DFT results

r²SCAN+D3(BJ) predicts that an isolated sheet of SnSe2 (bilayer, 180° twist, Se on top of Se) has an electron affinity of 5.32 eV.
rSCAN gives an isolated sheet of HfSSe (bilayer, 0° twist, S atop S) (remark: doubtful) an electron affinity of 5.15 eV.
PBE+D3(BJ) gives a sheet of InGaSe2 (two layers, turned 180°, Se over Se) (remark: doubtful) an electron affinity of 4.28 eV.
PBE+D3(BJ) predicts that a sheet of MoSTe (two layers, turned 180°, S over Te) (remark: doubtful) has an electron affinity of 3.29 eV.
DFT-HSE06 gives a sheet of Bi2Te2Se (two layers, parallel, Te over Te) an electron affinity of 4.39 eV.
r²SCAN+rVV10 gives an isolated sheet of BiSbSe3 (remark: doubtful) an electron affinity of 4.86 eV.
HSE06@PBE predicts that a sheet of Bi2Te3 (two layers, parallel, Te over Bi) has an electron affinity of 4.13 eV.
rSCAN predicts that a sheet of Ga2SeS (two layers, turned 180°, S over a hollow) (remark: doubtful) has an electron affinity of 3.69 eV.
DFT (LDA) predicts that a sheet of MoS2 (two layers, turned 180°, S over Mo) has an electron affinity of 4.49 eV.
DFT-PBE gives an isolated sheet of PtSSe (double layer, interlayer rotation 180°, Se at the Pt top site) (remark: doubtful) an electron affinity of 5.40 eV.
DFT (LDA) predicts that an isolated sheet of WSe2 has an electron affinity of 3.69 eV.
r²SCAN+rVV10 predicts that a sheet of WSTe (two layers, turned 180°, S over Te) (remark: doubtful) has an electron affinity of 3.06 eV.
HSE06@PBE gives a sheet of InGaSeTe (two layers, turned 180°, Se over Te) (remark: doubtful) an electron affinity of 4.24 eV.
PBE+D3(BJ) predicts that an isolated sheet of InTe has an electron affinity of 3.80 eV.
r²SCAN+rVV10 predicts that a sheet of WS2 (two layers, parallel, S over a hollow) (remark: doubtful) has an electron affinity of 3.96 eV.
r²SCAN+D3(BJ) gives an isolated sheet of CdCl2 (bilayer, 0° twist, Cl atop Cl) an electron affinity of 3.84 eV.
DFT (LDA) gives a sheet of SnBiSbTe4 (two layers, parallel, Te over a deeper Te) (remark: doubtful) an electron affinity of 4.61 eV.
DFT (LDA) gives an isolated sheet of GeBiSbTe4 (bilayer, 0° twist, Te atop Te) (remark: doubtful) an electron affinity of 5.42 eV.
DFT (LDA) predicts that a sheet of PtO2 has an electron affinity of 5.37 eV.
r²SCAN+D4 gives an isolated sheet of InGaTe2 (bilayer, parallel stacking, Te over Ga) (remark: doubtful) an electron affinity of 3.90 eV.
PBEsol+D3 gives a sheet of InGaSSe (two layers, turned 180°, Se over Ga) an electron affinity of 4.55 eV.
PBE+D3 gives an isolated sheet of InGaS2 (double layer, interlayer rotation 180°, S at the Ga top site) (remark: doubtful) an electron affinity of 4.34 eV.
optB88-vdW predicts that an isolated sheet of GaS (double layer, interlayer rotation 180°, S at the Ga top site) has an electron affinity of 4.09 eV.
r²SCAN+rVV10 gives an isolated sheet of Ga2TeSe (remark: doubtful) an electron affinity of 4.06 eV.